Computed values

compound & space group & system & measured & theory & remark & result \\
\hline
Cs₂F₆GaRb & Fm3̄m, No. 225 & (110) slab, 12.9 Å film & - & DFT-PBEsol & - & specific surface energy 0.30 J/m2 \\
Al₆SeTe₅ & - & 2D slab & - & DFT (r2SCAN) & doubtful & conduction band minimum below the vacuum level 3.15 eV \\
BeHg5Te6 & Cm & - & - & SCAN+rVV10 & - & calculated E_gap 0.00 eV \\
Ag₃PdSr₂Zn₄ & P4̄m2, No. 115 & mercury substitutional on zinc (HgZn) (site 1 of 3), 25% Hg & - & DFT-PBEsol & - & density of states N(E) averaged over approximately E_F ± 0.4 eV 0.464 states/eV per atom \\
Mo₄S₈Se₂Ti & Cm, No. 8 & 2D slab, 1 layer & - & DFT (r2SCAN) & doubtful & conduction band minimum below the vacuum level 5.78 eV \\
CoSi₂Ta₂ & C2/m, No. 12 & - & - & SevenNet-0 (machine-learned potential) & - & volume per atom 14.1 A^3/atom \\
α-O₅V₂ & Pmmn, No. 59 & manganese substitutional on vanadium (Mn_V), 6.25% Mn & O5V2 (Pmmn): band gap = 2.17 eV (n-type, bulk oxide) & r2SCAN0 & doubtful: the cell isn't fully relaxed & calculated largest eigenvalue gap in the neighborhood of the Fermi level 4.481 eV; calculated E_gap (HOMO-LUMO) 4.481 eV; total spin moment per cell 2 μB; largest on-site spin moment 2.639 μB \\
S₄Se₂Sn₂V & C2/m, No. 12 & 2D slab, 1 layer & - & r2SCAN+D3(BJ) & doubtful: the cells may differ in a second way, such as a distortion that only some of them made, so their differences needn't come from the stated change & calculated E_gap 0.00 eV \\